- orthorhombic Pd3B(010)/trigonal gallium phosphate (10-10) stack: r²SCAN+rVV10 with HSE06 band edges (remark: this method failed a lab check: a barrier's change between two metals on one substrate) electron barrier 2.98 eV, hole barrier 3.73 eV
- zinc-blende aluminum antimonide (110)/rock-salt magnesium oxide (100) heterojunction, lattice match 2: r²SCAN+rVV10 with HSE06 band edges valence offset (film less substrate) 3.08 eV, conduction offset (film less substrate) -2.06 eV
- interface between lead and InGaP2(110): r2SCAN meta-GGA interface energy 0.610 J/m²
- TaY/hafnium oxide gate stack: r2SCAN meta-GGA (remark: a learned potential made the glass) work function of the parted electrode 3.03 eV, unrelaxed work of separation 3.42 J/m²